DFT results

Q: What does hybrid DFT (HSE06) give for the P_Si defect in beta-Si3N4 (net spin 1 μB at charge 0 and 0 μB at charge -1, in a metastable form at charge 0) (remark: one charge is never the lowest (negative U); it has rearranged away from the named sites; such values missed their lab check)?
A: The relaxation energy in charge state 0, from the equilibrium geometry of charge state -1 is 2.28 eV and the relaxation energy in charge state -1, from the equilibrium geometry of charge state 0 is 2.52 eV.

Q: What does HISS give for N on O's site in β-Ga2O3 (space group C2/m) (on the O site with 4 Ga neighbours at a mean 2.01 Å, net spin 1 μB at charge 0 and 0 μB at charge -1, in a metastable form at charge 0) (remark: such values missed their lab check)?
A: The relaxation energy in charge state 0, from the equilibrium geometry of charge state -1 is 1.46 eV, the dimensionless Huang–Rhys coupling constant S for the defect relaxing in charge state 0 from its charge -1 geometry is 44, the effective harmonic phonon energy of the q = 0 potential energy curve in the 0/-1 configuration coordinate diagram is 29 meV, the relaxation energy in charge state -1, from the equilibrium geometry of charge state 0 is 1.78 eV, the dimensionless Huang–Rhys coupling constant S for the defect relaxing in charge state -1 from its charge 0 geometry is 40 and the effective harmonic phonon energy of the q = -1 potential energy curve in the 0/-1 configuration coordinate diagram is 41 meV.

Task: estimate the HISS result for the Br_O defect in alpha-Al2O3 (net spin 1 μB at charge +2 and 0 μB at charge +1, in a metastable form at charge +1) (remark: one charge is never the lowest (negative U); such values missed their lab check).
Answer: relaxation energy in charge state +2, from the equilibrium geometry of charge state +1 1.36 eV, dimensionless Huang–Rhys coupling constant S for the defect relaxing in charge state +2 from its charge +1 geometry 24, effective harmonic phonon energy of the q = +2 potential energy curve in the +2/+1 configuration coordinate diagram 48 meV, relaxation energy in charge state +1, from the equilibrium geometry of charge state +2 1.56 eV, dimensionless Huang–Rhys coupling constant S for the defect relaxing in charge state +1 from its charge +2 geometry 26 and effective harmonic phonon energy of the q = +1 potential energy curve in the +2/+1 configuration coordinate diagram 53 meV

Q: What does HISS give for the Mg_Si defect in α-quartz SiO2 (space group P3_221, trigonal) (net spin 0 μB at charge 0 and 1 μB at charge -1) (remark: it has rearranged away from the named sites; a lower electronic state was found; such values missed their lab check)?
A: The relaxation energy in charge state 0, from the equilibrium geometry of charge state -1 is 3.30 eV and the relaxation energy in charge state -1, from the equilibrium geometry of charge state 0 is 6.22 eV.

Q: What does DFT (r2SCAN) give for the Os_Hf defect in monoclinic HfO2 (net spin 0 μB at charge -2 and 1 μB at charge -3) (remark: a lower electronic state was found; one charge is never the lowest (negative U); such values missed their lab check)?
A: The relaxation energy in charge state -2, from the equilibrium geometry of charge state -3 is 2.05 eV.

Task: estimate the DFT (r2SCAN) result for a vacancy of Ge next to interstitial F in zinc-blende SiGe (space group F-43m) (an ordered alloy, net spin 2 μB at charge -1 and 1 μB at charge -2) (remark: the spin is unsure; one charge would lose its carrier to a band; from an extrapolated curve; such values missed their lab check).
Answer: relaxation energy in charge state -2, from the equilibrium geometry of charge state -1 0.12 eV and dimensionless Huang–Rhys coupling constant S for the defect relaxing in charge state -2 from its charge -1 geometry 9.2

Q: What does hybrid DFT (HSE06) give for the Ag_i defect in wurtzite GaN (space group P6_3mc, hexagonal) (net spin 1 μB at charge +2 and 0 μB at charge +1) (remark: such values missed their lab check)?
A: The relaxation energy in charge state +2, from the equilibrium geometry of charge state +1 is 0.47 eV, the dimensionless Huang–Rhys coupling constant S for the defect relaxing in charge state +2 from its charge +1 geometry is 14, the effective harmonic phonon energy of the q = +2 potential energy curve in the +2/+1 configuration coordinate diagram is 26 meV, the relaxation energy in charge state +1, from the equilibrium geometry of charge state +2 is 0.50 eV, the dimensionless Huang–Rhys coupling constant S for the defect relaxing in charge state +1 from its charge +2 geometry is 15 and the effective harmonic phonon energy of the q = +1 potential energy curve in the +2/+1 configuration coordinate diagram is 27 meV.

Task: estimate the DFT (r2SCAN) result for the C_i-Ga_Si associate in c-Si (net spin 0 μB at charge +1 and 1 μB at charge 0, in a metastable form at charge +1) (remark: one charge would lose its carrier to a band; such values missed their lab check).
Answer: relaxation energy in charge state +1, from the equilibrium geometry of charge state 0 0.03 eV, dimensionless Huang–Rhys coupling constant S for the defect relaxing in charge state +1 from its charge 0 geometry 1.4, effective harmonic phonon energy of the q = +1 potential energy curve in the +1/0 configuration coordinate diagram 25 meV, relaxation energy in charge state 0, from the equilibrium geometry of charge state +1 0.04 eV, dimensionless Huang–Rhys coupling constant S for the defect relaxing in charge state 0 from its charge +1 geometry 1.4 and effective harmonic phonon energy of the q = 0 potential energy curve in the +1/0 configuration coordinate diagram 26 meV

Q: What does hybrid DFT (HSE06) give for the C_i defect in wurtzite AlN (net spin 1 μB at charge +1 and 2 μB at charge 0) (remark: the spin is unsure; such values missed their lab check)?
A: The relaxation energy in charge state +1, from the equilibrium geometry of charge state 0 is 1.12 eV, the dimensionless Huang–Rhys coupling constant S for the defect relaxing in charge state +1 from its charge 0 geometry is 19, the effective harmonic phonon energy of the q = +1 potential energy curve in the +1/0 configuration coordinate diagram is 55 meV, the relaxation energy in charge state 0, from the equilibrium geometry of charge state +1 is 1.03 eV, the dimensionless Huang–Rhys coupling constant S for the defect relaxing in charge state 0 from its charge +1 geometry is 15 and the effective harmonic phonon energy of the q = 0 potential energy curve in the +1/0 configuration coordinate diagram is 61 meV.

Task: estimate the DD-r2SCAN result for the Si_i defect in 4H-SiC (net spin 1 μB at charge -1 and 0 μB at charge -2) (remark: one charge is never the lowest (negative U); such values missed their lab check).
Answer: relaxation energy in charge state -1, from the equilibrium geometry of charge state -2 0.55 eV, dimensionless Huang–Rhys coupling constant S for the defect relaxing in charge state -1 from its charge -2 geometry 11, effective harmonic phonon energy of the q = -1 potential energy curve in the -1/-2 configuration coordinate diagram 45 meV, relaxation energy in charge state -2, from the equilibrium geometry of charge state -1 0.50 eV, dimensionless Huang–Rhys coupling constant S for the defect relaxing in charge state -2 from its charge -1 geometry 9.4 and effective harmonic phonon energy of the q = -2 potential energy curve in the -1/-2 configuration coordinate diagram 47 meV

Q: What does HISS give for Y on La's site in hexagonal La2O3 (space group P-3m1) (net spin 0 μB at charge 0 and 1 μB at charge -1) (remark: such values missed their lab check)?
A: The relaxation energy in charge state 0, from the equilibrium geometry of charge state -1 is 1.12 eV, the dimensionless Huang–Rhys coupling constant S for the defect relaxing in charge state 0 from its charge -1 geometry is 37, the effective harmonic phonon energy of the q = 0 potential energy curve in the 0/-1 configuration coordinate diagram is 25 meV and the effective harmonic phonon energy of the q = -1 potential energy curve in the 0/-1 configuration coordinate diagram is 23 meV.

Q: What does DFT (r2SCAN) give for Mn on Ge's site in diamond-cubic Ge (space group Fd-3m) (net spin 3 μB at charge 0 and 4 μB at charge -1) (remark: may be a broken-symmetry spin state; depends on the cell's size; such values missed their lab check)?
A: The relaxation energy in charge state 0, from the equilibrium geometry of charge state -1 is 0.03 eV, the dimensionless Huang–Rhys coupling constant S for the defect relaxing in charge state 0 from its charge -1 geometry is 3.2, the effective harmonic phonon energy of the q = 0 potential energy curve in the 0/-1 configuration coordinate diagram is 9 meV, the relaxation energy in charge state -1, from the equilibrium geometry of charge state 0 is 0.03 eV, the dimensionless Huang–Rhys coupling constant S for the defect relaxing in charge state -1 from its charge 0 geometry is 3.1 and the effective harmonic phonon energy of the q = -1 potential energy curve in the 0/-1 configuration coordinate diagram is 10 meV.

Q: What does DD-r2SCAN give for the H_i-W_In associate in ZnGaInO4 (space group P2/m, monoclinic) (with its cations ordered, on the In site with 6 O neighbours at a mean 2.19 Å, net spin 1 μB at charge +3 and 2 μB at charge +2) (remark: the pair isn't bound at some charges; such values missed their lab check)?
A: The relaxation energy in charge state +3, from the equilibrium geometry of charge state +2 is 0.97 eV, the dimensionless Huang–Rhys coupling constant S for the defect relaxing in charge state +3 from its charge +2 geometry is 21, the effective harmonic phonon energy of the q = +3 potential energy curve in the +3/+2 configuration coordinate diagram is 41 meV, the relaxation energy in charge state +2, from the equilibrium geometry of charge state +3 is 0.97 eV, the dimensionless Huang–Rhys coupling constant S for the defect relaxing in charge state +2 from its charge +3 geometry is 22 and the effective harmonic phonon energy of the q = +2 potential energy curve in the +3/+2 configuration coordinate diagram is 39 meV.

Q: What does hybrid DFT (HSE06) give for the W_Zr defect in monoclinic ZrO2 (net spin 1 μB at charge +1 and 2 μB at charge 0) (remark: such values missed their lab check)?
A: The relaxation energy in charge state +1, from the equilibrium geometry of charge state 0 is 0.96 eV, the dimensionless Huang–Rhys coupling constant S for the defect relaxing in charge state +1 from its charge 0 geometry is 17, the effective harmonic phonon energy of the q = +1 potential energy curve in the +1/0 configuration coordinate diagram is 48 meV, the relaxation energy in charge state 0, from the equilibrium geometry of charge state +1 is 0.98 eV, the dimensionless Huang–Rhys coupling constant S for the defect relaxing in charge state 0 from its charge +1 geometry is 18 and the effective harmonic phonon energy of the q = 0 potential energy curve in the +1/0 configuration coordinate diagram is 47 meV.

Task: estimate the DFT (r2SCAN) result for the Vac_O defect in Si2N2O (space group Cmc2_1, orthorhombic) (net spin 1 μB at charge +1 and 0 μB at charge 0) (remark: one charge is never the lowest (negative U); from an extrapolated curve; such values missed their lab check).
Answer: relaxation energy in charge state +1, from the equilibrium geometry of charge state 0 1.05 eV and dimensionless Huang–Rhys coupling constant S for the defect relaxing in charge state +1 from its charge 0 geometry 27

Task: estimate the HISS result for the Li_In defect in zinc-blende InP (space group F-43m, cubic) (net spin 0 μB at charge 0 and 1 μB at charge -1) (remark: such values missed their lab check).
Answer: relaxation energy in charge state -1, from the equilibrium geometry of charge state 0 1.99 eV

Q: What does DD-r2SCAN give for the W_Hf defect in ordered Hf0.5Zr0.5O2 (space group Pc, monoclinic) (net spin 1 μB at charge -3 and 0 μB at charge -4) (remark: such values missed their lab check)?
A: The relaxation energy in charge state -3, from the equilibrium geometry of charge state -4 is 1.24 eV, the dimensionless Huang–Rhys coupling constant S for the defect relaxing in charge state -3 from its charge -4 geometry is 57, the effective harmonic phonon energy of the q = -3 potential energy curve in the -3/-4 configuration coordinate diagram is 18 meV, the relaxation energy in charge state -4, from the equilibrium geometry of charge state -3 is 0.83 eV, the dimensionless Huang–Rhys coupling constant S for the defect relaxing in charge state -4 from its charge -3 geometry is 40 and the effective harmonic phonon energy of the q = -4 potential energy curve in the -3/-4 configuration coordinate diagram is 15 meV.

Task: estimate the DD-r2SCAN result for the Vac_Hf defect in HfSiO4 (space group I4_1/amd, tetragonal) (net spin 1 μB at charge -3 and 0 μB at charge -4) (remark: one charge is never the lowest (negative U); such values missed their lab check).
Answer: relaxation energy in charge state -3, from the equilibrium geometry of charge state -4 1.32 eV, dimensionless Huang–Rhys coupling constant S for the defect relaxing in charge state -3 from its charge -4 geometry 31, effective harmonic phonon energy of the q = -3 potential energy curve in the -3/-4 configuration coordinate diagram 36 meV, relaxation energy in charge state -4, from the equilibrium geometry of charge state -3 1.66 eV, dimensionless Huang–Rhys coupling constant S for the defect relaxing in charge state -4 from its charge -3 geometry 34 and effective harmonic phonon energy of the q = -4 potential energy curve in the -3/-4 configuration coordinate diagram 44 meV